Computed values

orthorhombic Ta2Bi2SrO9 in Cmc21, Se at the O position (Se_{O}), at the 8b Wyckoff position with 1 Ta nearest neighbours, average distance 1.89 Å
functional: HSE06
remark: this charge state isn't settled
shortest Se–O bond length, q = +6: 1.71 angstrom
displacement of Se from the lattice site in charge state +6: 1.36 angstrom
shortest Se–Ta bond length, q = 0: 2.48 angstrom
displacement of Se from the lattice site in charge state 0: 0.69 angstrom

cubic SrTiO3 in Pm-3m, Se on O's site
functional: r²SCAN
shortest Se–O bond length, q = +4: 1.82 angstrom
displacement of Se from the lattice site in charge state +4: 1.07 angstrom
shortest Se–O bond length, q = +2: 1.87 angstrom
displacement of Se from the lattice site in charge state +2: 0.12 angstrom
shortest Se–Ti bond length, q = 0: 2.30 angstrom
displacement of Se from the lattice site in charge state 0: 0.30 angstrom